Ge vacancy defect near the (001) Ge/SiO₂ interface, 3.4 Å into the Ge from interface 1, Ge coordination 4; HISS (remark: one site in one model; a nearby site is lower; a lower state of another sort isn't counted; not converged with the cell's size; the same calculation in HSE06 missed its lab check); effective correlation energy U_eff at charge state 0 0.27 eV; effective correlation energy U_eff at charge state -1 0.24 eV
extra N atom at an interstitial site near the amorphous SiO₂/amorphous InGaZnO₄ interface, 1.8 Å into the amorphous InGaZnO4 from interface 2, bonded to 1 Ga + 2 O at charge +3, bonded to 1 In + 1 O + 1 Si + 1 Zn at charge -1; HSE06 hybrid DFT (remark: one site in one model; includes a wider rearrangement of the stack; its depth differs with its charge; this method missed its lab check); effective correlation energy U_eff at charge state 0 1.26 eV
interstitial O in a-InGaZnO₄ at a reduced density of 4.75 g/cm³, at a site where it rests at charge 0 as a peroxide ion, with O bonded to Ga at 1.90 Å, In at 2.28 Å, and O bonded to Zn at 2.15 Å, In at 2.25 Å, In at 2.26 Å; r2SCAN meta-GGA (remark: a learned potential made the glass; not checked against measurements, and a related check on crystals missed; a single hole may be bound too weakly; one site in one model; includes a lasting rearrangement of the glass; a lower form of another sort isn't counted); correlation energy U including structural relaxation -0.43 eV
interstitial O in amorphous In-Ga oxide (In:Ga = 1:2), at a site where it rests at charge 0 as a peroxide ion, with O bonded to Ga at 1.91 Å, Ga at 1.94 Å, and O bonded to Ga at 1.99 Å, Ga at 2.03 Å; r2SCAN meta-GGA (remark: a learned potential made the glass; not checked against measurements, and a related check on crystals missed; a single hole may be bound too weakly; one site in one model; includes a lasting rearrangement of the glass); correlation energy U including structural relaxation -0.35 eV
near-interfacial V_N in an amorphous Al₂O₃/Si₃N₄ bilayer, both layers amorphous, interface 2, depth 3.1 Å into a-Si₃N₄, 3 silicon neighbors; r2SCAN meta-GGA (remark: one site in one model; not converged with the cell's size; the same calculation in HSE06 missed its lab check); effective correlation energy U_eff at charge state 0 -0.67 eV
interstitial carbon close to the interface of nitridated SiO₂ on the polar faces of 4H-SiC, 5.6 Å into the amorphous SiO2 from interface 2, the C face, (000-1), of 4H-SiC against nitrided SiO2, bonded to 2 O + 1 Si at charge +2, bonded to 1 O + 2 Si at charge -2; HSE06 hybrid DFT (remark: one site in one model; includes a wider rearrangement of the stack; its rebonding leaves an atom further out short of a bond; involves a charge that breaks a bond of the interface's own; the defect moves or rebonds away from this site; not converged with the cell's size; this method missed its lab check); effective correlation energy U_eff at charge state 0 1.99 eV; effective correlation energy U_eff at charge state -1 0.20 eV
extra O atom at an interstitial site near the amorphous HfO₂/amorphous In₃GaZn₂O₈ interface, interface 2, 4.3 Å inside the a-In₃GaZn₂O₈, the +2 charge state binding to 2 In and 2 Zn, the -2 state to 3 In and 1 Zn; TASK (remark: one site in one model; includes a wider rearrangement of the stack; not converged with the cell's size; the same calculation in HSE06 missed its lab check); effective correlation energy U_eff at charge state -1 -0.53 eV
an O vacancy near the interface of HfO2 on GaAs(110), 0.8 Å into the amorphous HfO2 from interface 1, the upper (110) face of GaAs against HfO2, at a site bonded to 1 Ga + 2 Hf; HISS (remark: one site in one model; a lower structure may be missing; the same calculation in HSE06 missed its lab check); effective correlation energy U_eff at charge state +1 -0.09 eV